{"compound": "C6H8Cl2N2Ni", "space_group": "P2/c", "system": "at 4.5 GPa", "method": "r2SCAN+rVV10", "calculated smallest direct gap [eV]": 1.071}
{"compound": "CrNi3", "space_group": "Pmmm", "system": "+1% biaxial strain in the (001) plane", "method": "PBEsol", "remark": "doubtful: the cells may be in different spin or electronic states, so their differences needn't come from the stated change", "DOS near EF (about ±0.2 eV) [states/eV per atom]": 1.314}
{"compound": "Sc4GaC2Pb", "space_group": "P-6m2", "method": "LDA", "DOS near EF (about ±0.2 eV) [states/eV per atom]": 0.357}
{"compound": "ZrPtS3Se", "space_group": "Pm", "method": "PBEsol", "calculated band gap [eV]": 0.6}
{"compound": "Cr6AgSe8", "space_group": "R-3", "system": "on the lattice of Mo6AgSe8", "method": "HSE06", "calculated band gap [eV]": 0.0}
{"compound": "SrPd2In", "space_group": "P6_3/mmc", "method": "SevenNet-l3i5 (machine-learned potential)", "lowest optical phonon frequency at Γ (imaginary shown as negative) [cm-1]": 34.85}
{"compound": "ThRhAs", "space_group": "P-42m", "method": "SevenNet-l3i5 (machine-learned potential)", "maximum phonon frequency at Γ (simulation cell) [cm-1]": 211.0, "relative energy E_rel (reference: F-43m ordering) [meV per atom]": 367.8}
{"compound": "CsNaPdSe2", "space_group": "Imm2", "method": "HSE06", "ΔHf [eV/atom]": -0.9}
{"compound": "SrGa2P2", "space_group": "P63/mmc", "method": "PET-OMat-S (machine-learned potential)", "GH [GPa]": 44.88, "VRH Young's modulus [GPa]": 107.8, "elastic stiffness constant C11 [GPa]": 121.6, "elastic stiffness constant C12 [GPa]": 31.18, "elastic stiffness constant C13 [GPa]": 29.59, "elastic stiffness constant C33 [GPa]": 116.3}
{"compound": "Cs2NaIrCl6", "space_group": "Fm-3m", "method": "SevenNet-l3i5 (machine-learned potential)", "remark": "without LO-TO splitting", "highest Γ-point phonon frequency [cm-1]": 317}
{"compound": "Cs2Li2RhO4", "space_group": "Immm", "method": "r²SCAN", "total magnetic moment per atom [μ_B/atom]": 0.1}
{"compound": "NiCuAl4", "space_group": "P3m1", "system": "-2% biaxial strain in the (10-10) plane", "method": "r²SCAN", "volume [Å³ per atom]": 13}